DFT results

Calculations on interstitial F at the Σ5 (310)[001] symmetric tilt grain boundary in θ-CuAl2 (most stable interstitial site, one solute atom per 0.91 nm²) with r2SCAN (remark: not checked against measurements) yield a ΔE for moving the solute from an interstitial site in bulk CuAl2 to the segregation site (negative = downhill) of -0.11 eV.